Computed values

Compound  Symmetry  Functional  E_f [eV atom⁻¹]  experiment
Li2SiS3  Cmc21  r²SCAN  -1.21  -
intermetallic Ba2La2Bi3  I213, No. 199  GGA-PBE  -0.94  -
Rb4CdO3 (rubidium cadmium oxide)  R3c, No. 161  r²SCAN  -1.13  -
AlSbO4  R32, No. 155  r2SCAN+rVV10  -1.97  -
FeB-type ThSi  -  GGA-PBE  -0.69  formation enthalpy -126 kJ/mol (298 K)
Li8Pd5H6  I4/mmm  r²SCAN  -0.43  -
Bi2YO4Cl  P4/mmm, No. 123  r2SCAN+D4  -2.29  -
CaRu2Si2 (calcium ruthenium silicide)  I4/mmm, No. 139  r2SCAN+rVV10  -0.77  -
LaLuS3  Pnma  r²SCAN  -2.44  -
Ba2ScGaO5  Imma  LDA  -3.11  -
intermetallic IrZnGa  Pnma, No. 62  r²SCAN  -0.35  -
CaPtO3  Cmcm  r²SCAN  -1.79  -
CaCeBi2O6  P-1  r²SCAN  -2.36  -
Ti3Sr4GeO12  Im-3m, No. 229  r²SCAN  -3.21  -
CaCuSi  P63/mmc  r²SCAN  -0.42  -
BaGa2O4 (barium gallium oxide)  P6322, No. 182  r²SCAN  -2.42  -
RaYS2 (radium yttrium sulfide)  R-3m, No. 166  r²SCAN  -2.21  -
YCuTe2  Pnma  r²SCAN  -1.05  -
intermetallic Rh5AuAl4  P4/mmm, No. 123  r²SCAN  -0.93  -
intermetallic YPt  Pm-3m, No. 221  r2SCAN+rVV10  -1.25  YPt (phase not stated): formation enthalpy -208 kJ/mol (298 K, high temperature calorimetry)
PrTe2Se  Cmcm, No. 63  optB86b-vdW  -1.19  -
Ca3Cu2Si2  Immm  r²SCAN  -0.39  -
Ba3PdO (barium palladium oxide)  R-3c, No. 167  r2SCAN+rVV10  -1.33  -
CsRuRhP2 (cesium ruthenium rhodium phosphide)  I-4m2, No. 119  r2SCAN+rVV10  -0.84  -